DFT (PBEsol) run on ordered Ga0.5Al0.5As(0 1 0) (space group Cm), 4.0 Å film finished: surface energy = 0.60 J/m^2
DFT-LDA run on Si3C2Ge (space group I-4m2) finished: DOS near EF (about ±0.4 eV) = 0.199 states/eV per atom
SevenNet-l3i5 (machine-learned potential) run on CoAl4(10-11) (space group R-3m), 4.9 Å film finished: surface energy = 1.13 J/m^2
non-SCC DFTB (tight binding) run on rutile-type silica(1 0 0), 14.8 Å film finished: surface energy = 0.88 J/m^2; vs lab value: SiO2 (phase not stated): mean surface energy 0.307 J/m² (silica)
DFT (PBE) run on ordered Hf0.5Ti0.5Si2(0 1 0) (space group Amm2), 5.4 Å film finished: surface energy = 2.01 J/m^2
DFT (PBE) run on TiGa3, (100)-oriented film, about 8 Å thick, with Al for the outermost Ga finished: DOS near EF (about ±0.2 eV) = 0.734 states/eV per atom
DFT (PBE) run on chalcopyrite copper gallium sulfide(1 1 0) (space group I-42d), 3.8 Å film finished: surface energy = 0.31 J/m^2
HSE06 hybrid DFT run on ilmenite nickel titanate (remark: not the ground state) finished: theoretical energy gap = 3.71 eV
PBE+D3(BJ) run on PdPtTe2 (space group R3m), Bi_Te (next to 3 Pd), 1 in 14 finished: DOS near EF (about ±0.4 eV) = 0.471 states/eV per atom
PBE+D3(BJ) run on WMo2S6 (space group Cm), isolated sheet, 2 layers (remark: doubtful) finished: EA = 4.08 eV
DFT (PBEsol) run on Co (cobalt), (001)-oriented film, about 14 Å thick, with Ni for the outermost Co finished: theoretical energy gap = 0.00 eV
SevenNet-l3i5 (machine-learned potential) run on Sn3Ge3N8 (space group P-6) finished: single-crystal elastic constant C44 = 43.86 GPa